{"formula": "orthorhombic K4RuSb3F24", "sg": "Pmmm", "xc": "HSE06 hybrid DFT", "calculated VBM–CBM gap [eV]": 3.90}
{"formula": "hexagonal TaRu3", "sg": "P-6m2", "xc": "r2SCAN meta-GGA", "E_form [eV/atom]": 0.04}